First-principles data

BaSrSn (space group P4/nmm) was studied in r2SCAN+rVV10, where its total magnetic moment per atom equals 0.00 μB per atom.
Cd$_{2}$LaSbO$_{6}$ (space group Pc, monoclinic) was studied in r2SCAN meta-GGA, where its total magnetic moment per atom equals 0.00 μB per atom.
TiAu2Zn (space group Fm-3m) was studied in GGA-PBE, where its total magnetic moment per atom equals 0.00 μB per atom.
Within r2SCAN meta-GGA, Mg$_{2}$NaRbF$_{6}$ (space group I4mm, tetragonal) is found to have a total magnetic moment per atom of 0.00 μB per atom.
As2Se3 (space group R-3m) was studied in rev-vdW-DF2, where its total magnetic moment per atom equals 0.00 μB per atom.
Ga$_{3}$Y$_{5}$ (space group C2/m, monoclinic) was studied in r2SCAN meta-GGA, where its total magnetic moment per atom equals 0.04 μB per atom.
SnIn$_{2}$Sr (space group P4/mmm, tetragonal) was studied in r2SCAN meta-GGA, where its total magnetic moment per atom equals 0.00 μB per atom.
KH3Se2 (space group Cm) was studied in r2SCAN meta-GGA, where its total magnetic moment per atom equals 0.00 μB per atom.
HfWTc2 (space group Fm-3m) was studied in r2SCAN meta-GGA, where its total magnetic moment per atom equals 0.00 μB per atom.
Ta$_{2}$Si$_{2}$CN$_{4}$ (space group P$\bar{3}$m1, trigonal) was studied in r2SCAN+rVV10, where its total magnetic moment per atom equals 0.00 μB per atom.
Within vdW-DF3-opt2, beta-arsenic telluride is found to have a total magnetic moment per atom of 0.00 μB per atom.
HgO (mercuric oxide) (space group Cmcm, orthorhombic) was studied in r2SCAN+rVV10, where its total magnetic moment per atom equals 0.00 μB per atom.
Within rev-vdW-DF2, SnAs$_{4}$ (space group R$\bar{3}$m, rhombohedral) is found to have a total magnetic moment per atom of 0.00 μB per atom.
Cd$_{3}$LiKO$_{4}$ (space group Cm, monoclinic) was studied in HSE06 hybrid DFT, where its total magnetic moment per atom equals 0.00 μB per atom.
hexagonal antiperovskite Ba3SbN (space group P63/mmc) was studied in r2SCAN meta-GGA, where its total magnetic moment per atom equals 0.00 μB per atom.
Within GGA-PBEsol, Y$_{2}$PoS (space group R$\bar{3}$m, rhombohedral) is found to have a total magnetic moment per atom of 0.00 μB per atom.
Within r2SCAN meta-GGA, Hg7As6O18 (space group R32) is found to have a total magnetic moment per atom of 0.00 μB per atom.
Hg$_{4}$[B$_{3}$O$_{5}$(OH)]$_{2}$·H$_{2}$O (space group P1, triclinic) was studied in r2SCAN meta-GGA, where its total magnetic moment per atom equals 0.00 μB per atom.
Rh$_{3}$Li (space group Imm2, orthorhombic) was studied in r2SCAN meta-GGA, where its total magnetic moment per atom equals 0.00 μB per atom.
Pd$_{5}$CsSbS$_{2}$ (space group P4/mmm, tetragonal) was studied in GGA-PBEsol, where its total magnetic moment per atom equals 0.00 μB per atom.
Within r2SCAN meta-GGA, BiIn$_{5}$Sr$_{2}$Ba$_{3}$ (space group P$\bar{6}$m2, hexagonal) is found to have a total magnetic moment per atom of 0.00 μB per atom.
Within r2SCAN meta-GGA, ZrThBa$_{2}$O$_{6}$ (space group P4/mbm, tetragonal) is found to have a total magnetic moment per atom of 0.00 μB per atom.
Within GGA-PBEsol, IrLaS$_{6}$ (space group R$\bar{3}$, rhombohedral) is found to have a total magnetic moment per atom of 0.00 μB per atom.
AgC$_{4}$N$_{3}$ (silver tricyanomethanide) (space group Ima2, orthorhombic) was studied in r2SCAN+D4, where its total magnetic moment per atom equals 0.00 μB per atom.
N$_{4}$RbTaW (space group Pc) was studied in r2SCAN meta-GGA, where its total magnetic moment per atom equals 0.00 μB per atom.
Within r2SCAN meta-GGA, Sr3Nb6Si4O26 (space group P31m) is found to have a total magnetic moment per atom of 0.00 μB per atom.
Within r2SCAN meta-GGA, TlAgTe (space group P213) is found to have a total magnetic moment per atom of 0.00 μB per atom.
Within HSE06+D3, PS (space group C2/m, monoclinic) is found to have a total magnetic moment per atom of 0.00 μB per atom.
Within r2SCAN meta-GGA, CaAl2Si2 (space group P-3m1) is found to have a total magnetic moment per atom of 0.00 μB per atom.
Within r2SCAN+rVV10, GaNaCs$_{2}$I$_{6}$ (space group I4/m, tetragonal) is found to have a total magnetic moment per atom of 0.00 μB per atom.
KMgH3 (space group Pm-3m) was studied in HSE06+D3, where its total magnetic moment per atom equals 0.00 μB per atom.
Ir$_{4}$RuSr$_{2}$B$_{4}$ (space group Fmmm, orthorhombic) was studied in r2SCAN meta-GGA, where its total magnetic moment per atom equals 0.00 μB per atom.